Computed values

| Formula | Case | Functional | Remark | Result |
|---|---|---|---|---|
| isolated system of one neutral hydrogen atom and one neutral tantalum atom | lowest electronic state found, relative to the separate atoms | scalar-relativistic LDA | not checked against measurements; lacks spin-orbit coupling, which matters here | interaction energy ΔE_int at 1 Å 7.533 eV; interaction energy ΔE_int at 1.1 Å 3.461 eV; interaction energy ΔE_int at 1.2 Å 0.831 eV; interaction energy ΔE_int at 1.3 Å -0.845 eV; interaction energy ΔE_int at 1.4 Å -1.876 eV |
| cell of 8 TiO2 units in the α-PbO2 structure with 2 Ti exchanged for La and 2 O for F | lowest arrangement found, stress-free | DFT-LDA | the same calculation in r2SCAN+rVV10 missed its lab check; the rutile cell is partly reconstructed; the α-PbO2-type cell is partly reconstructed; these methods wrongly put other TiO2 phases below rutile; the α-PbO2-type cell's phonons weren't tested | total-energy difference (this phase minus rutile) -226.3 meV per formula unit |
| low-density non-crystalline InGaZnO4 (mass density 4.75 g/cm³) | Zn atom (bonded to 4 O; 2.96 Å from the defect) at an O vacancy holding one H (charge -1; as H on metal; the missing O was bonded to 2 In and 1 Ga; nearest metals Ga at 1.7 Å, In at 2.6 Å, Ga at 3.2 Å, Zn at 3.3 Å and In at 3.5 Å) | r²SCAN | such values missed their lab check; a learned potential made the glass; it may ionize in a larger cell; metals trap two of the electrons, and in HSE06 such forms are almost never as stable as charge +1 | ⁶⁷Zn quadrupolar coupling constant C_Q 15.7 MHz; electric-field-gradient (EFG) asymmetry η 0.56 |
| Ge-doped wurtzite Al0.67Sc0.33N with Ge on 6.25% of cation sites and charge-compensating vacancies on 2.08% of cation sites | stress-free, one quasi-random Al28Sc16Ge3N48 cell, lowest unconstrained path found for polarization reversal in 48 formula units | HSE06 on r²SCAN+rVV10 geometries | - | calculated energy band gap (at the transition state) 3.71 eV |